Calculated properties

Formula; Space group; Case; Functional; Mean distance to the nearest neighbour [Å]; Distance between the film's outermost nuclei [Å]; Shortest distance between two atoms [Å]
Sc2InGaO6; P-3m1, no. 164; (10-10) surface, 5.8 Å film; DFT-PBEsol; 1.991; 4.820; 1.906
TiMoSi4; F222, no. 22; (110) surface, 8.2 Å film; DFT-PBE; 2.495; 7.345; 2.429